| formula | space group | system | theory | remark | result |
|---|---|---|---|---|---|
| V2Ir3Al | #123 | - | HSE06 hybrid DFT | - | electronic density of states near the Fermi level (within about 0.2 eV) 0.583 states/eV per atom |
| ScIrGa2 | #11 | - | WC | - | electronic density of states near the Fermi level (within about 0.2 eV) 0.591 states/eV per atom |
| In3Se2 | Fdd2 | (100) surface, 6.1 Å film | r2SCAN meta-GGA | - | electronic density of states near the Fermi level (within about 0.2 eV) 0.377 states/eV per atom |
| Fe3Sn | Pm-3m | (111) surface, 6.5 Å film | r2SCAN meta-GGA | - | electronic density of states near the Fermi level (within about 0.2 eV) 0.867 states/eV per atom; spin polarization around the Fermi energy -47.31 %; maximum spin magnetic moment on a single atom 2.881 μ_B |
| Zr4CSb2As | #164 | - | HSE12s | - | electronic density of states near the Fermi level (within about 0.2 eV) 0.408 states/eV per atom |
| Pd4CuSn | C2/m | (010) surface, 17.2 Å film | DFT (PBEsol) | - | electronic density of states near the Fermi level (within about 0.2 eV) 0.481 states/eV per atom |
| MgSc2Au2(100) surface | #127 | slab thickness = 15.3 Å | r2SCAN meta-GGA | doubtful: the cells may differ in a second way, such as a distortion that only some of them made, so their differences needn't come from the stated change | electronic density of states near the Fermi level (within about 0.2 eV) 0.704 states/eV per atom |
| VMoFe2 | #123 | - | DFT (PBEsol) | - | electronic density of states near the Fermi level (within about 0.2 eV) 0.584 states/eV per atom; average electron speed at the Fermi level 3.388 10⁵ m/s; arithmetic mean of the Voigt and Reuss shear moduli 111.6 GPa; E_Hill 294.1 GPa; stiffness matrix element C11 476.6 GPa; stiffness matrix element C12 153.4 GPa |
| Ag3Al | #166 | - | DFT (PBEsol) | - | electronic density of states near the Fermi level (within about 0.2 eV) 0.295 states/eV per atom |
| Ba4CaAg | P4/mmm | (110) surface, 8.7 Å film | WC | - | electronic density of states near the Fermi level (within about 0.2 eV) 1.173 states/eV per atom |
| PtTe(101) surface | #131 | slab thickness = 6.8 Å | HSE06 hybrid DFT | - | electronic density of states near the Fermi level (within about 0.2 eV) 0.487 states/eV per atom |
| HfPt2Cu | #139 | - | HSE06 hybrid DFT | - | electronic density of states near the Fermi level (within about 0.2 eV) 0.302 states/eV per atom; average electron speed at the Fermi level 7.042 10⁵ m/s |
| Hf2TaS3Te3 | Cm | sheet, 2 layers | HSE06+D3(BJ) | - | electronic density of states near the Fermi level (within about 0.2 eV) 0.326 states/eV per atom |
| LaRhGe(001) surface | #12 | slab thickness = 20.7 Å | r2SCAN meta-GGA | - | electronic density of states near the Fermi level (within about 0.2 eV) 0.473 states/eV per atom |
| Sc3SnO | P4/mbm | - | optB86b-vdW | - | electronic density of states near the Fermi level (within about 0.2 eV) 0.797 states/eV per atom |
| Nb2Co3Zn2 | R-3m | (0001) surface, 6.3 Å film | r2SCAN meta-GGA | - | electronic density of states near the Fermi level (within about 0.2 eV) 0.625 states/eV per atom; spin polarization around the Fermi energy 0.45 %; maximum spin magnetic moment on a single atom 1.304 μ_B |
| HfRhNiZn(100) surface | #119 | slab thickness = 4.0 Å | TASK | - | electronic density of states near the Fermi level (within about 0.2 eV) 0.589 states/eV per atom |
| VRh2 | - | (100) film, about 10 Å thick, with Pt for the outermost Rh | TM | - | electronic density of states near the Fermi level (within about 0.2 eV) 1.032 states/eV per atom |
| Ba3Ca(110) surface | #123 | slab thickness = 13.5 Å | optB88-vdW | - | electronic density of states near the Fermi level (within about 0.2 eV) 1.566 states/eV per atom |
| NP-LaPdSn(001) surface | - | slab thickness = 4.0 Å | HSE06 hybrid DFT | - | electronic density of states near the Fermi level (within about 0.2 eV) 0.612 states/eV per atom |
| AgInSe2(11-20) surface | #166 | slab thickness = 9.9 Å | DFT (PBEsol) | - | electronic density of states near the Fermi level (within about 0.2 eV) 0.347 states/eV per atom |
| Mo2Ru5 | #166 | - | DFT-LDA | - | electronic density of states near the Fermi level (within about 0.2 eV) 1.169 states/eV per atom |
| C14 TiCr2(10-10) surface | - | slab thickness = 4.2 Å | DFT (PBEsol) | - | electronic density of states near the Fermi level (within about 0.2 eV) 1.622 states/eV per atom |
| BaAu3Bi3(0001) surface | #176 | slab thickness = 9.6 Å | DFT (PBEsol) | - | electronic density of states near the Fermi level (within about 0.2 eV) 0.412 states/eV per atom |
| Mg2In7(0001) surface | #162 | slab thickness = 14.6 Å | r2SCAN+SOC | doubtful: the k-mesh, or the interpolation on it, may be too coarse | electronic density of states near the Fermi level (within about 0.2 eV) 0.396 states/eV per atom |
| Ag4Cu | - | thin (0001)-oriented layer, ~11 Å thick ({111} of the parent cubic lattice) | PBEsol+D3 | - | electronic density of states near the Fermi level (within about 0.2 eV) 0.281 states/eV per atom |
| Sn4SbAs2 | I-42m | (101) surface, 5.2 Å film | HSE12s | - | electronic density of states near the Fermi level (within about 0.2 eV) 0.419 states/eV per atom |
| YScRuAg | #99 | - | TASK | - | electronic density of states near the Fermi level (within about 0.2 eV) 0.528 states/eV per atom |
| TaNi2Te2 | Pnma | sheet, 1 layer | r2SCAN+D3(BJ) | - | electronic density of states near the Fermi level (within about 0.2 eV) 0.471 states/eV per atom |
| ScNiP | Pnma | (001) surface, 3.5 Å film | r2SCAN meta-GGA | - | electronic density of states near the Fermi level (within about 0.2 eV) 0.728 states/eV per atom |
| Sc4GaC2Sb | #187 | - | HSE06 hybrid DFT | - | electronic density of states near the Fermi level (within about 0.2 eV) 0.186 states/eV per atom |
| Ir8Cu(100) surface | #139 | slab thickness = 16.2 Å | r2SCAN+SOC | - | electronic density of states near the Fermi level (within about 0.2 eV) 1.156 states/eV per atom |